compound & theory & remark & result \\
\hline
Ta$_{21.1}$La$_{10.4}$O$_{68.5}$ glass & r2SCAN+rVV10 & a learned potential made the glass & harmonic heat capacity (100 K) 0.139 J/(g K); harmonic heat capacity (150 K) 0.197 J/(g K); harmonic heat capacity (200 K) 0.241 J/(g K); harmonic heat capacity (250 K) 0.274 J/(g K); harmonic heat capacity (300 K) 0.299 J/(g K); harmonic heat capacity (400 K) 0.331 J/(g K) \\
Ta$_{20.6}$Bi$_{4.4}$La$_{3.8}$Zr$_{2.5}$O$_{68.8}$ glass & r2SCAN+rVV10 & a learned potential made the glass & harmonic heat capacity (500 K) 0.342 J/(g K); harmonic heat capacity (600 K) 0.354 J/(g K) \\